As measured, Pb (Fm-3m) has a = 4.95 Å (fcc (A1), 293 K, 99.99% purity, X-ray diffraction) and a density of 11.34 g/cm³ (at STP).
Q: What does GGA-PBEsol give for fcc lead?
A: The lattice constant a is 4.935 angstrom, the ρ is 11.45 g cm⁻³, the average nearest-neighbor distance is 3.490 angstrom, the shortest bond length from Pb to its first coordination sphere is 3.490 angstrom and the longest Pb bond length in the first coordination shell is 3.490 angstrom.

When GaAs (F-43m) is measured, the bulk modulus is 75.4 GPa (298 K, adiabatic).
Task: estimate the PET-OMAD-S (machine-learned potential) result for gallium arsenide.
Answer: bulk modulus B_0 64 GPa

Q: What does PET-OMat-S (machine-learned potential) give for Cu1 Ru1 Ti2 [P4mm, No. 99]?
A: The Hill-averaged shear modulus G_H is 60.90 GPa, the polycrystalline Young's modulus (Hill) is 161.2 GPa, the single-crystal elastic constant C11 is 203.7 GPa, the single-crystal elastic constant C12 is 135.5 GPa, the single-crystal elastic constant C13 is 119.6 GPa and the single-crystal elastic constant C33 is 209.4 GPa.

As measured, Hf1 Rh3 (Pm-3m) has a Debye temperature of 400 K (calorimetric, annealed 3 h at 1700 C).
Q: What does GGA-PBEsol give for Hf1 Rh3 [Pm-3m, No. 221]?
A: The single-crystal elastic constant C44 is 170.8 GPa, the ν (Hill average) is 0.283, the longitudinal sound velocity v_l (polycrystalline) is 5.509 km s⁻¹, the S-wave velocity of the polycrystalline material is 3.031 km s⁻¹ and the θ_D from elastic constants is 410.6 K.

Task: estimate the GW (G₀W₀@PBE) result for cubic perovskite cesium calcium fluoride.
Answer: theoretical direct band gap 10.42 eV

Q: What does GGA-PBEsol give for Be1 S2 Zn1 [P-4m2, No. 115] (uniaxial [100] strain of +0.5%)?
A: The bulk modulus B_0 is 87 GPa.

When unstrained SiC (3C, F-43m) is measured, the band gap is 2.2 eV (bulk).
Q: What does GGA-PBEsol give for 3C-silicon carbide [F-43m, No. 216] (uniaxial [111] strain of +1.5%)?
A: The theoretical VBM–CBM gap is 1.2 eV.

Task: estimate the GGA-PBEsol result for boron nitride [F-43m, No. 216] (+3.6% uniaxial deformation along [001], cell otherwise fixed).
Answer: E_strain 18.14 meV/atom and uniaxial stress (tension positive) 27.39 GPa